Within ωB97M-V with measured sublimation enthalpies, the reaction Ir(MeCp)(chd)(g) + 9/4 CH3OH(g) → Ir(s) + 6 C2H4(g) + 9/4 CO(g) (chd: 1,3-cyclohexadiene) (remark: this method missed its lab check) is found to have an enthalpy of reaction at 298 K of 3.21 eV.

Within ωB97M(2) with measured sublimation enthalpies, the Mo(CH2CHCH2)4/CH3OH process for Mo, Mo(CH2CHCH2)4(g) + 2 CH3OH(g) → Mo(s) + 4 CH3CHCH2(g) + 2 HCHO(g) (remark: the same calculation in ωB97M-V missed its lab check) is found to have an enthalpy of reaction at 298 K of -0.30 eV.

the reaction Ru(C6H6)(chd)(g) + 24 N2O(g) → Ru(s) + 12 CO2(g) + 7 H2(g) + 24 N2(g) (chd: 1,3-cyclohexadiene) was studied in ωB97M-V with measured sublimation enthalpies (remark: this method missed its lab check), where its enthalpy of reaction at 298 K equals -73.04 eV.

the reaction Rh(CH2CHCH2)3(g) + Al(CH3)3(g) + 7/3 H2(g) → RhAl(s) + 29/9 CH3CHCH2(g) + 7/3 CH4(g) was studied in CCSD(T) with measured sublimation enthalpies and rev-vdW-DF2's formation energy of the solid, where its enthalpy of reaction at 298 K equals -5.28 eV.

the reaction Nb(CH3)3Cl2(g) + 3 SiH3CH3(g) → NbSi2(s) + SiCl2(g) + 3/2 H2(g) + 6 CH4(g) was studied in CCSD(T) with measured sublimation enthalpies and rev-vdW-DF2's formation energy of the solid, where its enthalpy of reaction at 298 K equals -4.50 eV.

the reaction Rh(CH2CHCH2)(CO)2(g) + 5/2 chd(g) → Rh(s) + 5/2 C6H6(g) + CH3CHCH2(g) + 2 CO(g) + 2 H2(g) (chd: 1,3-cyclohexadiene) was studied in CCSD(T) with measured sublimation enthalpies, where its enthalpy of reaction at 298 K equals -0.61 eV.

the reaction Pt(acac)2(g) + SiH3CH3(g) → PtSi(s) + 2 CH3C(O)CHCCH2(g) + HCHO(g) + 2 H2(g) + H2O(g) (acac: acetylacetonate) was studied in ωB97M(2) with measured sublimation enthalpies and rev-vdW-DF2's formation energy of the solid (remark: the same calculation in ωB97M-V missed its lab check), where its enthalpy of reaction at 298 K equals 2.52 eV.

the gas-to-solid reaction forming one MoSi2(s) from MoF6(g) and 7/4 Si2H6(g), with 3/2 SiF4(g) and 21/4 H2(g) as by-products was studied in CCSD(T) with measured sublimation enthalpies and rev-vdW-DF2's formation energy of the solid, where its enthalpy of reaction at 298 K equals -11.56 eV.

the reaction 2 Ni(CH2CHCH2)2(g) + SiH3CH3(g) → Ni2Si(s) + 7/2 CH3CHCH2(g) + 1/2 CH2CCH2(g) + CH3(g) was studied in ωB97M(2) with measured sublimation enthalpies and rev-vdW-DF2's formation energy of the solid (remark: the same calculation in ωB97M-V missed its lab check), where its enthalpy of reaction at 298 K equals 0.24 eV.

the reaction 15/4 [AlH(CH3)2]2(g) + TiI4(g) → Al3Ti(s) + 4 Al(CH3)2I(g) + 1/2 AlH2(CH3)(g) + 13/2 CH4(g) was studied in ωB97M-V with measured sublimation enthalpies and rev-vdW-DF2's formation energy of the solid (remark: this method missed its lab check), where its enthalpy of reaction at 298 K equals -3.73 eV.

Within ωB97M-V with measured sublimation enthalpies and rev-vdW-DF2's formation energy of the solid, the reaction 2/3 Ru3(CO)12(g) + Si3H8(g) → Ru2Si3(s) + 8 CO(g) + 4 H2(g) (remark: this method missed its lab check) is found to have an enthalpy of reaction at 298 K of -1.01 eV.

the reaction 3 NiCp(NO)(g) + SiCl4(g) + 7/2 H2(g) → Ni3Si(s) + 3 CpH(g) + 3 NO(g) + 4 HCl(g) was studied in ωB97M(2) with measured sublimation enthalpies and rev-vdW-DF2's formation energy of the solid (remark: the same calculation in ωB97M-V missed its lab check), where its enthalpy of reaction at 298 K equals 4.93 eV.

Within ωB97M(2) with measured sublimation enthalpies and rev-vdW-DF2's formation energy of the solid, the reaction 5/4 [Al(N(CH3)2)3]2(g) + NiCp(NO)(g) + 1/10 H2(g) → NiAl(s) + 1/2 Al(N(CH3)2)3(g) + AlCp(g) + 3/5 HN(CH3)2(g) + 27/5 CH3NCH2(g) + NH3(g) + H2O(g) (remark: the same calculation in ωB97M-V missed its lab check) is found to have an enthalpy of reaction at 298 K of 6.94 eV.